Crystal; Case; Method; Remark; Ti 2p3/2 chemical shift referenced to the substrate's own Ti 2p3/2 line [eV]
TiN(111), with a full layer of NH in the places of the next N; "Ti atom (in C9H21O3Ti; bonded to 3 O, and to N of the surface) of the adsorbed product of the step N-H* + Ti(OiPr)4 → N-Ti(OiPr)3* + iPrOH, coverage 1.08 per nm²"; PBEsol ΔSCF on r2SCAN+rVV10 geometries; "its lab check passed, but had no case like this; an idealized termination; the product may have lower forms; less sure for a transition metal in a compound"; 1.18